Calculations on a (0001)-oriented surface of BaPtSb (barium platinum antimonide) (space group P-6m2) (slab: large) with BEEF-vdW, on RPBE's structures yield an E_ads of CO (BEEF-vdW) of -0.74 eV.